Computed values

- ZrTi2N3 (P-3m1), -1.5% uniaxial strain along [0001]: PET-OMAD-S (machine-learned potential) E(ε) − E(0) 1.897 meV atom⁻¹, tension-positive uniaxial stress -3.873 GPa
- Co3Pd (R-3m), -3% biaxial strain in the (0001) plane: EAM (force field) E(ε) − E(0) 24.57 meV atom⁻¹, half-trace of the in-plane stress tensor (compression negative) -11.50 GPa
- ordered Si₀.₅Ge₀.₅ (No. 51), +1% biaxial strain in the (001) plane: GFN1-xTB (tight binding) E(ε) − E(0) 1.644 meV atom⁻¹, half-trace of the in-plane stress tensor (compression negative) 1.129 GPa
- MoTe4Br, sheet, +1% uniaxial strain in its plane, at right angles to a shortest lattice vector: GGA-PBEsol E(ε) − E(0) -0.277 meV atom⁻¹, uniaxial stress as force per unit width (positive for tension) -0.092 N/m